{"compound": "Li3VO4", "space_group": "Pmn21", "system": "neutral Li-on-V antisite, 32-atom cell, from the pure elements", "method": "DFT (PBE)", "formation energy [eV]": 10.1}
{"compound": "In4GaP3As2", "space_group": "Cm", "system": "neutral P interstitial, 30-atom cell, from the pure elements", "method": "r2SCAN meta-GGA", "remark": "doubtful: it includes the strain energy of another functional's geometry", "formation energy [eV]": 2.3}
{"compound": "AlInSc₂N₄", "space_group": "Pmm2", "system": "neutral vacant indium site, 32-atom cell, from the pure elements", "method": "DFT (PBEsol)", "remark": "doubtful", "formation energy [eV]": 4.6}
{"compound": "Co3Al2GeO8", "space_group": "Imm2", "system": "neutral O vacancy (next to 2 Al and 2 Co), 28-atom cell, from the pure elements", "method": "DFT (PBE)", "remark": "doubtful: it includes the strain energy of another functional's geometry", "formation energy [eV]": 4.8}
{"compound": "ZrP", "space_group": "Fm-3m", "system": "neutral vacant zirconium site, 32-atom cell, P-rich", "method": "MACE-MPA-0 (machine-learned potential)", "formation energy [eV]": -0.2}
{"compound": "GaAl2B3N6", "space_group": "Cm", "system": "neutral B vacancy (site 2 of 3), 36-atom cell, from the pure elements", "method": "PBE+D3(BJ)", "formation energy [eV]": 6.7}
{"compound": "SnGeSi₆", "space_group": "R3m", "system": "neutral vacant tin site, 32-atom cell, from the pure elements", "method": "rSCAN", "remark": "doubtful: it includes the strain energy of another functional's geometry", "formation energy [eV]": 3.4}
{"compound": "WTaSi₂C₄", "space_group": "P3m1", "system": "neutral vacant carbon site (next to 3 Ta and 1 W), 32-atom cell, from the pure elements", "method": "DFT (PBE)", "formation energy [eV]": 0.3}
{"compound": "SnGe3", "space_group": "P3m1", "system": "neutral Ge interstitial, 36-atom cell, Sn-rich", "method": "DFT (PBEsol)", "remark": "doubtful: the cell, or its vacuum, may be too small for this result", "formation energy [eV]": 1.0}
{"compound": "Sc₂O₃", "space_group": "R-3c", "system": "neutral vacant oxygen site, 40-atom cell, O-rich", "method": "DFT-LDA", "remark": "doubtful: it includes the strain energy of another functional's geometry", "formation energy [eV]": 7.2}
{"compound": "SnP₃", "space_group": "R-3m", "system": "neutral phosphorus self-interstitial, 32-atom cell, P-rich", "method": "DFT-LDA", "formation energy [eV]": 2.0}
{"compound": "Al₈Fe₄Th", "space_group": "C2/m", "system": "neutral vacant aluminum site (14-fold site), 26-atom cell, from the pure elements", "method": "DFT (PBEsol)", "remark": "doubtful: it relaxed to a cell whose proportions differ from the given one's by over 8%", "formation energy [eV]": 2.5}
{"compound": "TaWSSe3", "space_group": "P3m1", "system": "neutral Ta vacancy, 24-atom cell, from the pure elements", "method": "PET-OMAD-S (machine-learned potential)", "remark": "doubtful: it includes the strain energy of another functional's geometry", "formation energy [eV]": 4.7}
{"compound": "ilmenite NbLiO₃", "system": "neutral vacant niobium site, 40-atom cell, from the pure elements", "method": "DFT (PBEsol)", "formation energy [eV]": 16.6}
{"compound": "Sn₃Ge₄Si₃", "space_group": "Cm", "system": "neutral vacant silicon site (next to 1 Ge and 3 Si), 30-atom cell, from the pure elements", "method": "PET-OMat-S (machine-learned potential)", "formation energy [eV]": 0.9}
{"compound": "natisite-type TiLi₂SiO₅", "system": "neutral vacant silicon site, 36-atom cell, from the pure elements", "method": "DFT (PBEsol)", "formation energy [eV]": 15.0}
{"compound": "GaAlF₆", "space_group": "R-3", "system": "neutral gallium self-interstitial, 32-atom cell, from the pure elements", "method": "SevenNet-l3i5 (machine-learned potential)", "formation energy [eV]": 3.4}
{"compound": "Hg₂Cd₄S₃Se₃", "space_group": "P3m1", "system": "neutral lithium interstitial, 36-atom cell, from the pure elements", "method": "r2SCAN meta-GGA", "formation energy [eV]": -1.1}
{"compound": "Bi₄S₃Te₃", "space_group": "P-1", "system": "neutral vacant sulfur site (6-fold site), 30-atom cell, from the pure elements", "method": "PBE+D3(BJ)", "formation energy [eV]": 2.2}
{"compound": "TiHf₃S₄Se₄", "space_group": "P3m1", "system": "neutral vacant selenium site (site 3 of 4), 48-atom cell, from the pure elements", "method": "DFT (PBE)", "remark": "doubtful: it includes the strain energy of another functional's geometry", "formation energy [eV]": 1.8}
{"compound": "AlSb", "space_group": "P3m1", "system": "neutral aluminum on the antimony site, under +1% of biaxial strain in the (0001) plane, 36-atom cell, Al-rich", "method": "SCAN", "remark": "doubtful: it includes the strain energy of another functional's geometry", "formation energy [eV]": 2.2}
{"compound": "SnGe₄SeTe₄", "space_group": "Cm", "system": "neutral vacant germanium site (site 4 of 4), 30-atom cell, from the pure elements", "method": "r2SCAN meta-GGA", "remark": "doubtful: it includes the strain energy of another functional's geometry", "formation energy [eV]": 0.2}
{"compound": "Al₃GaP₃As", "space_group": "Pmm2", "system": "neutral vacant phosphorus site (site 3 of 3), 32-atom cell, from the pure elements", "method": "PBEsol+D3(BJ)", "remark": "doubtful: it includes the strain energy of another functional's geometry", "formation energy [eV]": 4.1}
{"compound": "Ag₂CsI₃", "space_group": "Cmcm", "system": "neutral iodine on the silver site, 24-atom cell, from the pure elements", "method": "r2SCAN meta-GGA", "remark": "doubtful: it includes the strain energy of another functional's geometry", "formation energy [eV]": 0.7}